r²SCAN, against HSE06's band edges gives hydrogen at an interstitial site (H_i) in B2AsP (Pna2_1) an E_C − E_D of 1.25 eV, an acceptor ionisation energy (E_A − E_V) of 0.62 eV, an energy separation between the deepest defect level and the nearest band edge of 0.62 eV and a formation energy of interstitial H⁺ with the Fermi level at the valence band maximum of 2.58 eV.
r²SCAN, against HSE06's band edges predicts that hydrogen at an interstitial site (H_i) in Li2Ca2MgSn2Te6 (R-3m) has an E_C − E_D of 1.04 eV, an acceptor ionisation energy (E_A − E_V) of 0.26 eV, an energy separation between the deepest defect level and the nearest band edge of 0.26 eV and a formation energy of interstitial H⁺ with the Fermi level at the valence band maximum (H2 gas reference) of 1.60 eV.
r²SCAN+rVV10, against HSE06's band edges predicts that hydrogen at an interstitial site (H_i) in Cu2GaBTe4 (I-4) has an E_C − E_D of 1.49 eV, an acceptor ionisation energy (E_A − E_V) of 0.06 eV, an energy separation between the deepest defect level and the nearest band edge of 0.06 eV and a formation energy of interstitial H⁺ with the Fermi level at the valence band maximum of 1.53 eV.
r²SCAN+rVV10, against HSE06's band edges gives hydrogen at an interstitial site (H_i) in KNa2Sb (Fm-3m) an E_C − E_D of 0.36 eV, an acceptor ionisation energy (E_A − E_V) of 1.17 eV, an energy separation between the deepest defect level and the nearest band edge of 0.36 eV and a formation energy of interstitial H⁺ with the Fermi level at the valence band maximum of 0.84 eV.
r²SCAN, against HSE06's band edges predicts that hydrogen at an interstitial site (H_i) in lithium niobite (LiNbO2) has an E_C − E_D of 0.86 eV, an acceptor ionisation energy (E_A − E_V) of 1.93 eV and an energy separation between the deepest defect level and the nearest band edge of 0.86 eV.
r²SCAN+rVV10, against HSE06's band edges gives hydrogen at an interstitial site (H_i) in CuHgBeAlTe4 (I-4) an E_C − E_D of 1.40 eV, an acceptor ionisation energy (E_A − E_V) of 0.35 eV, an energy separation between the deepest defect level and the nearest band edge of 0.35 eV and a formation energy of interstitial H⁺ with the Fermi level at the valence band maximum of 1.41 eV.
r²SCAN, against HSE06's band edges gives potassium at an interstitial site (K_i) in SrYScO4 (Pnma) an E_C − E_D of 1.06 eV and an energy separation between the deepest defect level and the nearest band edge of 1.06 eV.
r²SCAN, against HSE06's band edges gives Zr on Nb's site in DyNbO4 (I41/a) (remark: 4f levels left out) an E_C − E_D of 4.59 eV, an energy separation between the deepest defect level and the nearest band edge of 0.97 eV and an acceptor ionisation energy (E_A − E_V) of 0.97 eV.
r²SCAN, against HSE06's band edges predicts that hydrogen at an interstitial site (H_i) in Na2Cu2MgZnTe4 (Pm) has an E_C − E_D of 1.24 eV, an energy separation between the deepest defect level and the nearest band edge of 0.58 eV, an acceptor ionisation energy (E_A − E_V) of 0.58 eV and a formation energy of interstitial H⁺ with the Fermi level at the valence band maximum of 1.17 eV.
r²SCAN, against HSE06's band edges predicts that hydrogen at an interstitial site (H_i) in BaGe3O7 (P2_1) has an E_C − E_D of 1.09 eV, an acceptor ionisation energy (E_A − E_V) of 3.88 eV, an energy separation between the deepest defect level and the nearest band edge of 1.09 eV and a formation energy of interstitial H⁺ with the Fermi level at the valence band maximum (H2 gas reference) of -2.76 eV.
r²SCAN, against HSE06's band edges gives interstitial oxygen (O_i) in CaHf2GeO7 (Cmcm) an E_C − E_D of 5.27 eV, an acceptor ionisation energy (E_A − E_V) of 2.51 eV and an energy separation between the deepest defect level and the nearest band edge of 2.93 eV.
r²SCAN+rVV10, against HSE06's band edges predicts that hydrogen at an interstitial site (H_i) in HgBe7Te8 (Pm) has an E_C − E_D of 1.34 eV, an acceptor ionisation energy (E_A − E_V) of 0.24 eV, an energy separation between the deepest defect level and the nearest band edge of 0.24 eV and a formation energy of interstitial H⁺ with the Fermi level at the valence band maximum of 1.66 eV.